Calculated properties

[PBE0] ordered Hg0.5Cd0.5Se [P3m1, #156]: calculated electronic band gap = 1.03 eV
[HSE06@PBE] BaLaGaO4 [I4mm, #107], +3% uniaxial strain along [001], other dimensions held: calculated electronic band gap = 4.24 eV
[DFT-HSE06] LaSc2BiO6 [R32, #155]: calculated electronic band gap = 2.94 eV
[DFT-PBEsol] CoPtGeSi [P4mm]: calculated electronic band gap = 0.00 eV
[DFT (LDA)] Zr4SSe6Te [P3m1, #156], +1% biaxial strain in the (0001) plane, other dimensions held: calculated electronic band gap = 0.00 eV
[DFT-PBE] VMoC [I-4m2, #119]: calculated electronic band gap = 0.00 eV; vs measured: VMoC (hexagonal): band gap = 0 eV (a metal, no gap)
[SCAN] MnFe2Co [Cmmm], +3% biaxial strain in the (100) plane: calculated electronic band gap = 0.00 eV
[DFT-PBE] Al8O8TeSe3 [C2/m, #12], at 2.5 GPa: calculated electronic band gap = 0.00 eV
[HSE06@PBE] BaSrF4 [P4/nmm]: calculated electronic band gap = 8.84 eV
[HSE06@PBE] ordered As2S1.5Se1.5, sheet, +2% biaxial strain in its plane: calculated electronic band gap = 1.34 eV
[DFT-r2SCAN] LaLuSc2O6 [I-42m, #121]: calculated electronic band gap = 3.90 eV
[DFT-HSE06] Ca4Sb2O [I4/mmm], on the lattice of Ca4As2O: calculated electronic band gap = 1.31 eV